Simulation summary

Q: What does rev-vdW-DF2//r²SCAN+rVV10 give for the reaction Hf(NMe2)4 → Hf(NMe2)3* + NMe2* (Hf(NMe2)4 = tetrakis(dimethylamido)hafnium) at a full inhibitor layer of hexanethiol (bound by HexSH → C6H13S* + ½ H2; 5.7 per nm²) on bare Ru(0001) surface (1.57 nm² of surface per supercell) (remark: not checked against measurements; from a constrained structure, not a true saddle; the inhibitors move aside, over an unknown barrier)?
A: The ΔE‡ relative to the separated reactants is 8.65 eV, the activation energy from the adsorbed state is 9.06 eV and the change in transition-state energy on inhibition, inhibited minus uninhibited, most favourable site on each surface is 11.21 eV.

Q: What does optB88-vdW//r²SCAN+rVV10 give for the reaction O-[C5H13O2Si]* + MoOCl4 → O-MoCl4(O[C5H13O2Si])* at a full inhibitor layer of trimethoxy(propyl)silane (bound by Si(nPr)(OMe)3 + H* → SiC5H13O2* + CH4O; 2.8 per nm²), less one molecule per cell, on a-SiO₂ with a surface OH coverage of 4.1 per nm² (1.45 nm² of surface per supercell) (remark: not checked against measurements; an unconfirmed saddle; one patch of a glass that a learned potential made; the slab has a lower form)?
A: The ΔE‡ relative to the separated reactants is 1.32 eV and the activation energy from the adsorbed state is 2.55 eV.

Q: What does optB88-vdW//r²SCAN+rVV10 give for the reaction [C6H5S]* + Mo(CO)6 → [C6H5S]Mo(CO)5* + CO at a full inhibitor layer of benzenethiol (bound by PhSH + NH2* → C6H5S* + NH3; 3.4 per nm²), less one molecule per cell, on a-Si₃N₄ with 4.3 NH₂/nm² and 4.3 NH/nm² (1.16 nm² of surface per supercell) (remark: not checked against measurements; from a constrained structure, not a true saddle; its edge-sharing tetrahedra may be unusually reactive; one patch of a glass that a learned potential made; the slab has a lower form)?
A: The ΔE‡ relative to the separated reactants is 1.60 eV and the activation energy from the adsorbed state is 2.28 eV.

Task: estimate the r²SCAN+rVV10 result for the reaction HfCp(NMe2)3 → C11H22HfN3* + H* (by C-H scission; HfCp(NMe2)3 = (cyclopentadienyl)tris(dimethylamido)hafnium) at a full inhibitor layer of butylamine (bound by BuNH2 → C4H10N* + ½ H2; 6.1 per nm²), less one molecule per cell, on bare W(110) surface (1.48 nm² of surface per supercell) (remark: not checked against measurements; from a constrained structure, not a true saddle; the inhibitors move aside, over an unknown barrier).
Answer: ΔE‡ relative to the separated reactants 4.78 eV, activation energy from the adsorbed state 5.52 eV and change in transition-state energy on inhibition, inhibited minus uninhibited, most favourable site on each surface 7.99 eV